DFT results

Compound & Symmetry & Method & Result \\
\hline
Y$_{4}$ZrAl$_{5}$ & P4/mmm & r2SCAN & magnetic moment per atom 0.07 μB per atom \\
KPbTiCl$_{6}$ & Cc & r2SCAN+U+rVV10 & average Bader volume per K atom 20.9 Å³; average Bader volume per Pb atom 25.5 Å³; average Bader volume per Ti atom 9.5 Å³; average Bader volume per Cl atom 29.3 Å³ \\